First-principles data

crystal, symmetry, case, method, remark, RPBE potential of zero charge U_PZC [V], electrochemical double layer capacitance per unit area at the RPBE level [μF/cm²]
tetragonal NbNi6Te2, I4mm, -, RPBE, on (001), -0.64, 13.8
L12 CoNi3, Pm-3m, -, RPBE, on (111), 0.09, 17.0
tetragonal Pd2Au3In3, P4/mmm, -, RPBE, on (110), -0.28, 15.0
tetragonal BiGa3Te2, I4/mmm, face: (1 1 0), RPBE, on (110), -0.38, 14.0
orthorhombic platinum digermanide (PtGe2), Cmce, face: (1 1 1), RPBE, on (111), -0.30, 15.7
Pd4ZnSi, Pmc21, -, RPBE, on (102), -0.11, 16.7
tetragonal Pd5Ag2Sn, I4/mmm, -, RPBE, on (114), -0.09, 15.8
RhPd2, P-3m1, -, RPBE, on (0001), 0.13, 16.7
Rh3Te4, C2/m, face: (1 0 0), RPBE, on (100), -0.20, 16.5
tetragonal tungsten digermanide (WGe2), I4/mmm, -, RPBE, on (101), 0.00, 14.1
tetragonal Mn3Co4Ge, I4/mmm, face: (1 1 4), RPBE, on (114), -0.34, 21.0
zinc-blende SnGe, -, face: (1 1 0), RPBE, on (110), -0.56, 15.2